Computed values

Q: What does DFT-r2SCAN give for Zr2NiGa2 [C2/m]?
A: The Ni local moment is 0.11 Bohr magnetons.

Task: estimate the DFT-r2SCAN result for hexagonal V4GaAsN2 [P-6m2].
Answer: Ga local moment -0.03 Bohr magnetons and As local moment 0.08 Bohr magnetons

Task: estimate the r²SCAN+U result for orthorhombic TiVO4 [C222_1].
Answer: V local moment 0.81 Bohr magnetons

Task: estimate the r²SCAN+U result for monoclinic Mn2V4O9 [C2/c].
Answer: Mn local moment 4.00 Bohr magnetons

Q: What does DFT-r2SCAN give for rhombohedral Ag6SiF12 [R-3]?
A: The Ag local moment is 0.22 Bohr magnetons.

Q: What does DFT-r2SCAN give for rhombohedral Na4PaPu3S8 [R-3m]?
A: The Pa local moment is 1.03 Bohr magnetons and the Pu local moment is 4.92 Bohr magnetons.

Q: What does DFT-r2SCAN give for Fe2NiPd [I4/mmm]?
A: The Fe local moment is 3.11 Bohr magnetons, the Ni local moment is 0.83 Bohr magnetons and the Pd local moment is 0.33 Bohr magnetons.

Task: estimate the DFT-r2SCAN result for monoclinic Sc3NpS6 [P2_1/m].
Answer: Np local moment 3.64 Bohr magnetons

Task: estimate the r²SCAN+rVV10 result for triclinic C30H16CuN6O2 [P-1].
Answer: Cu local moment 0.64 Bohr magnetons and O local moment 0.08 Bohr magnetons

Q: What does r²SCAN+U give for tetragonal Cd6FeO8 [I4/mmm]?
A: The Fe local moment is 3.42 Bohr magnetons.

Q: What does DFT-r2SCAN give for orthorhombic Ca8In2Al [Immm]?
A: The Al local moment is -0.03 Bohr magnetons.

Task: estimate the DFT-r2SCAN result for tetragonal Na2SrEuF8 [I-4m2].
Answer: Eu local moment 5.55 Bohr magnetons

Task: estimate the DFT-r2SCAN result for tetragonal MoCo3Ni4 [I4/mmm].
Answer: Mo local moment 0.06 Bohr magnetons and Ni local moment 0.53 Bohr magnetons

Q: What does DFT-r2SCAN give for Y2Ni9Ga [Cmmm]?
A: The Y local moment is -0.04 Bohr magnetons.

Task: estimate the r²SCAN+U result for orthorhombic Cr2UVO8 [Cmmm].
Answer: Cr local moment 2.41 Bohr magnetons, U local moment 0.20 Bohr magnetons and V local moment 0.91 Bohr magnetons

Task: estimate the r²SCAN+U result for triclinic K2Cu(SeO4)2 [P-1].
Answer: Cu local moment 0.71 Bohr magnetons

Task: estimate the r²SCAN+U result for CsHg2Np3Cl12 [C2/m].
Answer: Hg local moment -0.17 Bohr magnetons

Task: estimate the DFT-r2SCAN result for tetragonal MnFePd14 [P4/mmm].
Answer: Mn local moment 4.16 Bohr magnetons and Fe local moment 3.60 Bohr magnetons

Task: estimate the r²SCAN+rVV10 result for orthorhombic VAt2Cl [Cmcm].
Answer: V local moment 1.87 Bohr magnetons and At local moment -0.09 Bohr magnetons

Task: estimate the r²SCAN+U result for tetragonal Cr4WF12 [I4/mmm].
Answer: Cr local moment 3.09 Bohr magnetons and W local moment 1.13 Bohr magnetons

Task: estimate the DFT-r2SCAN result for orthorhombic Sc6Co5Al [Immm].
Answer: Al local moment -0.05 Bohr magnetons

Q: What does r²SCAN+rVV10 give for trigonal TlAgNpBr6 [P-31c]?
A: The Np local moment is 2.99 Bohr magnetons.

Q: What does DFT-r2SCAN give for monoclinic Li3MnPdO6 [C2]?
A: The Mn local moment is 2.38 Bohr magnetons and the Pd local moment is -0.17 Bohr magnetons.

Task: estimate the DFT-r2SCAN result for monoclinic Mo2NiPt8 [C2/m].
Answer: Mo local moment -0.04 Bohr magnetons and Ni local moment 0.95 Bohr magnetons

Task: estimate the DFT-r2SCAN result for orthorhombic CoNi14Zn [Amm2].
Answer: Co local moment 2.00 Bohr magnetons and Zn local moment -0.04 Bohr magnetons

Task: estimate the r²SCAN+U result for monoclinic MnCrF5 [C2/c].
Answer: Mn local moment 4.18 Bohr magnetons and Cr local moment 2.43 Bohr magnetons

Q: What does r²SCAN+rVV10 give for monoclinic C14H8CuN8 [Cc]?
A: The Cu local moment is 0.68 Bohr magnetons.

Q: What does DFT-r2SCAN give for Ti6TaSn3 [P21/m]?
A: The Ta local moment is -0.07 Bohr magnetons.

Q: What does DFT-r2SCAN give for hexagonal GdCl3?
A: The Gd local moment is 6.98 Bohr magnetons.

Q: What does r²SCAN+U give for cubic Fr2LiPuBr6 [Fm-3m]?
A: The Pu local moment is 4.80 Bohr magnetons.

Task: estimate the DFT-r2SCAN result for CrRhP [Pnma].
Answer: P local moment 0.00 Bohr magnetons

Task: estimate the DFT-r2SCAN result for monoclinic Cs2RbGdF6 [P2_1/c].
Answer: Gd local moment 6.84 Bohr magnetons